formula	symmetry	case	theory	remark	result
wurtzite zinc(II) oxide	No. 186	zinc vacancy next to fluorine incorporated on the oxygen sublattice (V_Zn–F_O), charge +1, spin 1, about Cs symmetry, nucleus: Zn with 4 O at 1.94 to 2.00 Å, 2.0 Å from the atom with the most spin, mean of 2 alike	HSE06 hybrid DFT	-	⁶⁷Zn quadrupolar coupling constant CQ 16.7 MHz; electric field gradient asymmetry parameter 0.32; site spin magnetisation (Voronoi-cell integration) 0.005 electrons; local s-channel spin population (PAW-sphere projection) -0.005 electrons; p-orbital spin population in the atom's PAW sphere -0.006 electrons; d-projected spin magnetization within the atom's PAW sphere 0.016 electrons
O3 adsorbed on Ru(0001) precovered with 0.6 cymene per nm²	-	1.59 nm² cell, cymene: p-cymene	rev-vdW-DF2	includes a transfer of charge that depends on the cell, and is probably overstated; an adsorbed state may be short-lived; only a state on top of the layer, and a chemisorbed one may have been missed; it may split as it lands	max. O-O bond length (adsorbate) 1.32 Å
gaseous Al(SiHCl2)(CH3)Cl	-	-	ωB97X-D3(BJ)	-	dipole moment 1.42 D
H2S adsorbed on Si(100)-(2×1), with one OH and one H on each dimer, and every OH on the same side of the row	-	coverage 0.85 per nm², intact	ωB97M-V//r2SCAN+rVV10	not checked against measurements	adsorption energy (negative if bound) -0.37 eV
AlMe2(OiPr) adsorbed on Si0.5Ge0.5(100)-(2×1), with one H on each dimer atom	-	non-dissociative adsorption, θ = 0.82 nm⁻²	ωB97M-V//r2SCAN+rVV10	not checked against measurements; one random arrangement of the alloy; counts from the monomer, though the vapour can be largely dimers; at best metastable, as a reacted form is lower in r2SCAN+rVV10	adsorption energy (negative if bound) -0.67 eV
a-SiO2 with OH:Si = 1:6 (Si36O75H6 cell)	-	one CO2 molecule, guest at the saddle point, in the migration bottleneck of one glass model, centred 2.14 Å from the nearest atom before gas insertion, tightest contact O to H 1.83 Å	r2SCAN+rVV10	the glass is a bond-switching model; a lower path may be missing	ω_harm of the guest (highest mode, fixed host) 2420 cm^-1; 2nd highest harmonic frequency from the guest-only partial Hessian 1350 cm^-1; ω_harm of the guest (3rd highest mode, fixed host) 630 cm^-1; 4th highest harmonic vibrational wavenumber of the guest in the rigid glass 620 cm^-1; 5th highest harmonic vibrational wavenumber of the guest in the rigid glass 240 cm^-1; 6th highest harmonic vibrational wavenumber of the guest in the rigid glass 200 cm^-1
an isolated pair of neutral B and Br atoms	-	lowest electronic state found, head-on collision, by centre-of-mass energy	scalar-relativistic Hartree-Fock	not checked against measurements	distance of closest approach r0 at E = 1000 eV 0.3596 Å; distance of closest approach r0 at E = 3000 eV 0.2144 Å
the reaction CH2N* → HCN* + H* on Si-terminated IrSi(011) (axes b < a < c)	-	-	optB88-vdW//rev-vdW-DF2	not checked against measurements	ΔEr (each adsorbed species calculated separately) 0.24 eV